Within r²SCAN+rVV10, Ga₂TeSeS in No. 9 is found to have a nearest-neighbour bond length d(Ga–S) of 2.22 angstrom, a nearest-neighbour bond length d(Ga–Se) of 2.44 angstrom and a nearest-neighbour bond length d(Ga–Te) of 2.62 angstrom.

C₁₁H₁₅CrN₂O₁₀ in No. 15 was studied in r²SCAN+rVV10, where its nearest-neighbour bond length d(H–O) equals 0.99 angstrom, its nearest-neighbour bond length d(N–H) equals 1.02 angstrom, its nearest-neighbour bond length d(H–C) equals 1.08 angstrom, its nearest-neighbour bond length d(C–O) equals 1.23 angstrom, its nearest-neighbour bond length d(N–C) equals 1.34 angstrom and its nearest-neighbour bond length d(Cr–O) equals 1.95 angstrom.

Within DFT-r2SCAN, Y₈P₃NS₃ in No. 166 is found to have a nearest-neighbour bond length d(Y–N) of 2.54 angstrom, a nearest-neighbour bond length d(Y–P) of 2.73 angstrom and a nearest-neighbour bond length d(Y–S) of 2.79 angstrom.

Ti₉C₂N₄ in No. 165 was studied in DFT-r2SCAN, where its nearest-neighbour bond length d(Ti–N) equals 2.08 angstrom and its nearest-neighbour bond length d(Ti–C) equals 2.09 angstrom.

Within r²SCAN+rVV10, Cs5ClF4 in C2/m is found to have a nearest-neighbour bond length d(Cs–F) of 2.92 angstrom and a nearest-neighbour bond length d(Cs–Cl) of 3.28 angstrom.

PdTlKBr₄ in No. 47 was studied in r²SCAN+rVV10, where its nearest-neighbour bond length d(Pd–Br) equals 2.45 angstrom, its nearest-neighbour bond length d(K–Br) equals 3.35 angstrom and its nearest-neighbour bond length d(Tl–Br) equals 3.38 angstrom.

Ir₂RuSc₃ in No. 164 was studied in DFT-r2SCAN, where its nearest-neighbour bond length d(Sc–Ir) equals 2.75 angstrom and its nearest-neighbour bond length d(Sc–Ru) equals 2.75 angstrom.

Within DFT-r2SCAN, ZnTi₆Sb₂ in No. 189 is found to have a nearest-neighbour bond length d(Ti–Zn) of 2.51 angstrom and a nearest-neighbour bond length d(Ti–Sb) of 2.78 angstrom.

CsH₃FPO₄ in No. 61 was studied in DFT-r2SCAN, where its nearest-neighbour bond length d(H–O) equals 1.01 angstrom, its nearest-neighbour bond length d(H–F) equals 1.03 angstrom, its nearest-neighbour bond length d(P–O) equals 1.51 angstrom and its nearest-neighbour bond length d(Cs–F) equals 3.02 angstrom.

Bi₂Ca₂Ba in No. 164 was studied in r²SCAN+rVV10, where its nearest-neighbour bond length d(Ca–Bi) equals 3.18 angstrom and its nearest-neighbour bond length d(Ba–Bi) equals 3.68 angstrom.

Pt₄Pd₅Ge₄ in No. 87 was studied in DFT-r2SCAN, where its nearest-neighbour bond length d(Pt–Ge) equals 2.49 angstrom and its nearest-neighbour bond length d(Pd–Ge) equals 2.54 angstrom.

Within r²SCAN+rVV10, YLaTl₂Se₄ in No. 10 is found to have a nearest-neighbour bond length d(Y–Se) of 2.88 angstrom, a nearest-neighbour bond length d(La–Se) of 2.99 angstrom and a nearest-neighbour bond length d(Tl–Se) of 3.27 angstrom.

Within r²SCAN+U, Zr₂AlFeCa₃SiO₁₂ in No. 122 is found to have a nearest-neighbour bond length d(Si–O) of 1.64 angstrom, a nearest-neighbour bond length d(Al–O) of 1.78 angstrom, a nearest-neighbour bond length d(Fe–O) of 1.88 angstrom, a nearest-neighbour bond length d(Zr–O) of 2.06 angstrom and a nearest-neighbour bond length d(Ca–O) of 2.37 angstrom.

Within DFT-r2SCAN, Cu₃Y in No. 59 is found to have a Cu–Cu nearest-neighbor distance of 2.48 angstrom and a nearest-neighbour bond length d(Y–Cu) of 2.95 angstrom.

Within DFT-r2SCAN, V6W5Mn in Immm is found to have a nearest-neighbour bond length d(V–Mn) of 2.63 angstrom and a nearest-neighbour bond length d(V–W) of 2.63 angstrom.

Within DFT-r2SCAN, Sr2AlSbS5 in Cmc21 is found to have a nearest-neighbour bond length d(Al–S) of 2.21 angstrom, a nearest-neighbour bond length d(Sb–S) of 2.46 angstrom and a nearest-neighbour bond length d(Sr–S) of 3.02 angstrom.

Cu₂Ni₅W in No. 139 was studied in DFT-r2SCAN, where its nearest-neighbour bond length d(Ni–Cu) equals 2.49 angstrom, its Ni–Ni nearest-neighbor distance equals 2.50 angstrom and its nearest-neighbour bond length d(W–Ni) equals 2.50 angstrom.

Within r²SCAN+rVV10, Tm₂DyRb₃Te₆ in No. 12 is found to have a nearest-neighbour bond length d(Tm–Te) of 3.06 angstrom, a nearest-neighbour bond length d(Dy–Te) of 3.09 angstrom and a nearest-neighbour bond length d(Rb–Te) of 3.59 angstrom.

Within DFT-r2SCAN, BaCaCuF6 in Imma is found to have a nearest-neighbour bond length d(Cu–F) of 1.93 angstrom, a nearest-neighbour bond length d(Ca–F) of 2.25 angstrom and a nearest-neighbour bond length d(Ba–F) of 2.70 angstrom.

SnZnK₂F₆ in No. 148 was studied in DFT-r2SCAN, where its nearest-neighbour bond length d(Zn–F) equals 2.04 angstrom, its nearest-neighbour bond length d(Sn–F) equals 2.36 angstrom and its nearest-neighbour bond length d(K–F) equals 2.68 angstrom.

La2Mn3RhP4 in P-4m2 was studied in DFT-r2SCAN, where its nearest-neighbour bond length d(Mn–P) equals 2.39 angstrom, its nearest-neighbour bond length d(Rh–P) equals 2.39 angstrom and its nearest-neighbour bond length d(La–P) equals 3.15 angstrom.

V₂CsO₅ in No. 14 was studied in r²SCAN+U, where its nearest-neighbour bond length d(V–O) equals 1.61 angstrom and its nearest-neighbour bond length d(Cs–O) equals 3.10 angstrom.

Within r²SCAN+rVV10, Sn₃As₂S₆ in No. 147 is found to have a nearest-neighbour bond length d(As–S) of 2.27 angstrom and a nearest-neighbour bond length d(Sn–S) of 2.87 angstrom.

Within r²SCAN+rVV10, Hg₂AgRbBr₆ in No. 15 is found to have a nearest-neighbour bond length d(Ag–Br) of 2.59 angstrom, a nearest-neighbour bond length d(Hg–Br) of 2.61 angstrom and a nearest-neighbour bond length d(Rb–Br) of 3.27 angstrom.